formula & case & functional & remark & B–Cl distance of the forming or breaking bond in the activated complex [Å] & Mo–O distance of the forming or breaking bond in the activated complex [Å] & B–O distance of the forming or breaking bond in the activated complex [Å] & Mo–Cl distance of the forming or breaking bond in the activated complex [Å] \\
\hline
a-SiO2 with a surface OH coverage of 4.1 per nm² & reaction O-[C6H12BO2]* + MoCl5 → O-MoCl4* + [C6H12BO2]Cl at a full inhibitor layer of pinacolborane (bound by HBpin + H* → BC6H12O2* + H2; 2.8 per nm²), surface cell area 1.45 nm² & r2SCAN+rVV10 & one patch of a glass that a learned potential made; the reference layer relaxed to a lower form; the slab has a lower form & 1.94 & 2.02 & 2.13 & 2.48 \\